Computed values

(100)-oriented Sc₃Se₂S surface (Immm, no. 71), 9.4 Å thick by DFT-LDA => vacuum work function 3.41 eV
(010)-oriented AlGaSc₂N₄ surface (C2/m, no. 12), 7.7 Å thick by GGA-PBEsol => valence band maximum below the vacuum level 3.95 eV